DFT results

compound  system  functional  remark  ¹⁷O quadrupole coupling C_Q (eQV_zz/h) [MHz]
amorphous InGaZnO4 (cooled at 270 K/ps)  O atom (bonded to 1 In, 1 Ga and 1 Zn; to 1 In, 2 Ga and 1 Zn without the defect; 3.01 Å from the defect) at interstitial H (charge +1; as a hydroxyl; nearest metals Zn at 2.2 Å, Ga at 2.4 Å, Zn at 2.6 Å, Zn at 2.7 Å and In at 2.7 Å)  HSE06 on r2SCAN geometries  such values missed their lab check; a learned potential made the glass  3.43